{"formula": "KTiSSe", "sg": "Pmm2", "xc": "GGA-PBEsol", "magnetic moment [μB/atom]": 0.3}
{"formula": "Co2GeSi", "sg": "P21/m, No. 11", "xc": "optB86b-vdW", "magnetic moment [μB/atom]": 0.1}
{"formula": "sodium hexafluorocobaltate(III)", "sg": "P21/c, No. 14", "xc": "PBE+U", "magnetic moment [μB/atom]": 0.4}
{"formula": "VWTi2O8", "sg": "Cmmm, No. 65", "xc": "r2SCAN meta-GGA", "remark": "not the ground state", "magnetic moment [μB/atom]": 0.2}
{"formula": "Co4Fe", "sg": "C2/m, No. 12", "case": "+3% uniaxial strain along [100]", "xc": "WC", "magnetic moment [μB/atom]": 1.8, "expt.": "unstrained Fe0.2Co0.8 (alloy): saturation moment per atom 1.95 μB"}
{"formula": "NaCrO2", "sg": "C2/m", "case": "+3% uniaxial strain along [001]", "xc": "GGA-PBEsol", "magnetic moment [μB/atom]": 0.0}
{"formula": "V2TiBa4O10", "sg": "I4/mmm, No. 139", "xc": "r2SCAN meta-GGA", "magnetic moment [μB/atom]": 0.1}
{"formula": "silver chromium disulfide", "sg": "R3m, No. 160", "case": "-2% biaxial strain in the (0001) plane", "xc": "PBE+U", "magnetic moment [μB/atom]": 0.8}
{"formula": "MnTiBa2O6", "sg": "P4/mmm, No. 123", "case": "on the lattice of Sr2TiMnO6", "xc": "GGA-PBE", "magnetic moment [μB/atom]": 0.3}
{"formula": "AgCuNi2", "sg": "Amm2, No. 38", "xc": "GGA-PBEsol", "magnetic moment [μB/atom]": 0.1}
{"formula": "MnFe2Ni9", "sg": "Cmmm", "case": "-1.5% biaxial strain in the (001) plane", "xc": "GGA-PBEsol", "magnetic moment [μB/atom]": 1.2}
{"formula": "CaMgMnO4", "sg": "Fmm2", "xc": "GGA-PBE", "magnetic moment [μB/atom]": 0.0}